Calculated properties

With HSE06 on r2SCAN+rVV10 geometries, we obtain for the 180° domain wall on the (110) plane in tetragonal KNbO3 (equibiaxial strain of -1% transverse to the polar axis) (remark: not checked against measurements; the path didn't fully converge; may not be converged with the cell's length) a DW migration barrier (whole wall, one step) of 85.6 mJ/m².

With HSE06 on r2SCAN+rVV10 geometries, we obtain for the 180° domain wall on the (110) plane in tetragonal BaTiO3 (equibiaxial strain of -0.5% transverse to the polar axis) (remark: not checked against measurements; the cell's two walls may interact; may not be converged with the cell's length) a DW migration barrier (whole wall, one step) of 37.2 mJ/m².

Calculations on the 180° polarization domain wall on the (010) plane of orthorhombic HfO2 (space group No. 29, Pca2_1) (with the tetragonal pattern reversed and the polar layers shifted by half a cell, at +2% biaxial strain across the polar axis) with r2SCAN+rVV10 (remark: not checked against measurements; the path didn't fully converge) yield a DW motion barrier for a uniform one-step displacement of the whole wall, O confined to its cation tetrahedron of 295.6 mJ/m².

With r2SCAN, we obtain for the (10-10)-oriented 180° domain wall in ZnO with the wurtzite structure (zigzag polarity inversion boundary (IDB*)) (remark: not checked against measurements; the path didn't fully converge) a DW migration barrier (whole wall, one step) of 232.5 mJ/m².